Calculated properties

a-InGaZnO4, In atom (bonded to 6 O; to 5 O without the defect; 3.92 Å from the defect) at an O vacancy (charge +2; the missing O was bonded to 2 Ga and 1 Zn; nearest metals Ga at 2.1 Å, Zn at 2.2 Å, Ga at 2.6 Å, Zn at 3.0 Å and In at 3.2 Å) | r2SCAN (remark: such values missed their lab check, which had only other elements; a learned potential made the glass) | quadrupole coupling C_Q of ¹¹⁵In 150 MHz | field-gradient asymmetry η 0.28